Simulation summary

Compound & Symmetry & Functional & Remark & Largest site-resolved magnetic moment [Bohr magnetons] & μ_0M [T] & Magnitude of the spin polarization at the Fermi level [%] & Ferromagnetic stabilization energy relative to the lowest competing magnetic order [meV per magnetic atom] \\
\hline
monoclinic Mg₇Fe₃O₁₀ & #12 & r2SCAN+U & the magnetic order is undecided & 3.54 & 0.30 & 81 & -47 \\